| compound | space group | case | functional | lowest optical phonon at the zone centre (negative if imaginary) [cm⁻¹] |
|---|---|---|---|---|
| hafnium tantalum carbide (HfTaC2) | P4/mmm | - | PET-OMat-S (machine-learned potential) | 159.1 |
| w-indium mononitride | - | (11-20) in-plane biaxial strain of -2.25% | PBE | 80.70 |